First-principles data

cubic Ru in Fm3̄m, In_Ru at the (111) CTB by r2SCAN (remark: this method missed its lab check; the reference site may not be converged) => change in fault energy per 1% of sites, estimated for a dilute random solid solution 16.4 mJ/m²